crystal & system & method & remark & result \\
\hline
the reaction Ni(acac)2* → Ni(CH3C(O)CC(CH3)O)(acac)* + H* on Al/Ni-terminated NiAl(110) precovered with 1.8 CH3CH(CH2)CH3 per nm² & 1.64 nm² cell, acac: acetylacetonate & RPBE//rev-vdW-DF2 & the reactant is unbound in this method, so this means little & activation barrier from the adsorbed reactant 2.22 eV \\
reaction Mo((CH3)3CN)2Cl2* → Mo(CH3C(CH2)(CH3)N)((CH3)3CN)Cl2* + H* on Mo(110) precovered with 2.3 (CH3)3CN per nm² & supercell area of 1.75 nm² & r2SCAN+rVV10//rev-vdW-DF2 & the same calculation in rev-vdW-DF2 missed its lab check on clean surfaces' barriers; it may split as it lands & activation barrier from the adsorbed reactant 0.79 eV \\
formation of CHOH* and O* from HCOOH* on the Rh(111) slab with Cp preadsorbed at a surface density of 1.3 nm⁻² & supercell area of 1.57 nm² & optB88-vdW//rev-vdW-DF2 & the same calculation in rev-vdW-DF2 missed its lab check on clean surfaces' barriers & activation barrier from the adsorbed reactant 0.94 eV; reverse activation barrier from the separately adsorbed products 0.77 eV \\
*CH$_3$F → *CH$_3$ + *F over Co(0001) & - & r2SCAN+rVV10//rev-vdW-DF2 & the same calculation in rev-vdW-DF2 missed its lab check; the barrier may be too low, as DFT didn't follow the whole path & activation barrier from the adsorbed reactant 0.89 eV; energy of the transition state relative to the gas-phase reactant 0.57 eV \\
the reaction Al(N(CH3)2)(Me-amd)* → Al(Me-amd)* + N(CH3)2* on Al/Cu-terminated η2-CuAl(001) (axes b < c < a) & Me-amd: N,N'-dimethylacetamidinate & rev-vdW-DF2 & this method missed its lab check; the barrier may be too low, as DFT didn't follow the whole path & activation barrier from the adsorbed reactant 1.52 eV \\
reaction N$_2$H$_4$* → 2 NH$_2$* on Ir(111) precovered with 1.9 (EtCp) per nm² & supercell area of 1.61 nm² & rev-vdW-DF2 & this method missed its lab check on clean surfaces' barriers & activation barrier from the adsorbed reactant 0.38 eV; reverse activation barrier from the separately adsorbed products 1.35 eV \\
decomposition of adsorbed SiH$_3$Cl to adsorbed SiH$_2$Cl and adsorbed H on silicon-terminated tetragonal WSi$_2$(112) with 14.5 extra silicon atoms preadsorbed per square nanometer & supercell area of 1.24 nm² & r2SCAN+rVV10//rev-vdW-DF2 & the same calculation in rev-vdW-DF2 missed its lab check on clean surfaces' barriers; the surface itself rearranges; the layer rearranges into a lower form than its reference; an adsorbed state may be short-lived; the search may have missed a lower arrangement of the layer & activation barrier from the adsorbed reactant 0.34 eV \\
reaction Ni(dmap)2* → Ni(CH3N(CH3)CH2C(CH3)O)(dmap)* + H* on Ni/Si-terminated NiSi(111) precovered with 1.3 dmap per nm² & 1.54 nm² cell, dmap: 1-dimethylamino-2-propoxide & RPBE//rev-vdW-DF2 & the barrier may be far too high, as the path may not begin at the reactant's lowest pose & activation barrier from the adsorbed reactant 2.16 eV; energy of the transition state relative to the gas-phase reactant -0.01 eV \\
reaction Ru(chd)(CO)3* → Ru(CO)3* + chd* on Al-terminated RuAl(100) precovered with 6.2 CH3 per nm² & 1.61 nm² cell, chd: 1,3-cyclohexadiene & r2SCAN+rVV10//rev-vdW-DF2 & the same calculation in rev-vdW-DF2 missed its lab check on clean surfaces' barriers; DFT didn't follow the whole path & activation barrier from the adsorbed reactant 1.11 eV; energy of the transition state relative to the gas-phase reactant 0.21 eV \\
the reaction SiH3N(CH3)2* → N(CH3)2* + SiH3* on Si-terminated NbSi2(10-12) precovered with 9.1 Cl per nm² & 1.53 nm² cell & optB88-vdW//rev-vdW-DF2 & the same calculation in rev-vdW-DF2 missed its lab check on clean surfaces' barriers; the surface itself rearranges; an adsorbed state may be short-lived; the layer has a lower arrangement that the search missed; the layer rearranges into a higher form than its reference, and a lower one may exist; the search may have missed a lower arrangement of the layer; may include a further rebuilding of the surface & activation barrier from the adsorbed reactant 1.50 eV \\
H loss from Ta(CH$_3$)$_2$(NH)Cl$_2$* to give Ta(CH$_3$)$_2$NCl$_2$* and H* on the N-terminated (10$\bar{1}$1) facet of epsilon-TaN & - & rev-vdW-DF2 & this method missed its lab check; the barrier may be far too high, as the path may not begin at the reactant's lowest pose & activation barrier from the adsorbed reactant 0.95 eV \\
dissociation of adsorbed SiH$_4$ into adsorbed SiH$_3$ and H on the F-covered, Si-terminated Mo$_3$Si(110) surface (17.7 F nm⁻²) & supercell area of 1.35 nm² & RPBE//rev-vdW-DF2 & the surface itself rearranges; it may split as it lands; the barrier may be too high, as the path starts above the reactants' lowest state; the layer rearranges into a higher form than its reference, and a lower one may exist & activation barrier from the adsorbed reactant 3.00 eV \\
reaction CH3OH* → CH3* + OH* on Ru(10-15) precovered with 1.2 dmpd per nm² & 1.69 nm² cell, dmpd: 2,4-dimethylpentadienyl & r2SCAN+rVV10//rev-vdW-DF2 & the same calculation in rev-vdW-DF2 missed its lab check on clean surfaces' barriers & activation barrier from the adsorbed reactant 1.52 eV; reverse activation barrier from the separately adsorbed products 2.77 eV; energy of the transition state relative to the gas-phase reactant 0.40 eV \\
the reaction SiHCH3* → SiCH3* + H* on Si/Ti-terminated Ti5Si3(0001) & - & optB88-vdW//rev-vdW-DF2 & the same calculation in rev-vdW-DF2 missed its lab check; the program warned about an electronic state; the barrier may be too low, as DFT didn't follow the whole path & activation barrier from the adsorbed reactant 0.38 eV \\
reaction Mo(CH3C(CH2)(CH3)N)((CH3)3CN)* → Mo((CH3)3CN)* + CH3C(CH2)(CH3)N* on Si-terminated Mo5Si3(110) & - & optB88-vdW//rev-vdW-DF2 & the same calculation in rev-vdW-DF2 missed its lab check & activation barrier from the adsorbed reactant 1.14 eV \\
Al(CH$_3$)$_3$* → Al(CH$_3$)$_2$* + CH$_3$* on CH$_3$-precovered (7.9 nm⁻²) Al/Rh-terminated RhAl(110) & supercell area of 1.01 nm² & RPBE//rev-vdW-DF2 & an adsorbed state may be short-lived; the barrier may be too high, as the path starts above the reactants' lowest state; the reactant is unbound in this method, so this means little & activation barrier from the adsorbed reactant 3.01 eV \\